r2SCAN meta-GGA run on half-Heusler TiPtGe (F-43m), (110) surface, 10.5 Å film (remark: doubtful: the gap is so narrow that the bands may be crossed or inverted) finished: calculated smallest direct gap = 0.119 eV
DFT (PBE) run on (100)-oriented BaTeS2 surface (P-421m), 10.8 Å thick film finished: calculated smallest direct gap = 1.117 eV
HSE06@PBE run on ordered Ge0.5Si0.5O2 (P21) finished: calculated smallest direct gap = 6.104 eV
HSE06@PBE run on (110)-oriented half-Heusler NbRuSb surface, 8.7 Å thick film finished: calculated smallest direct gap = 0.610 eV
HSE06 hybrid DFT run on MgSnCTe, (11-20) film, thickness: approx. 8 Å, indexing: ordered cell, substitution: Se for outermost Te finished: calculated smallest direct gap = 0.455 eV
DFT (PBE) run on (11-20)-oriented GeMg2Se3 surface (P-3m1), 7.9 Å thick film finished: calculated smallest direct gap = 1.227 eV
HSE06 hybrid DFT run on (010)-oriented Lu2YN3 surface (Immm), 9.6 Å thick film finished: calculated smallest direct gap = 1.126 eV
HSE06 hybrid DFT run on ordered Sc0.6In0.2Al0.2N (Imm2) finished: calculated smallest direct gap = 2.197 eV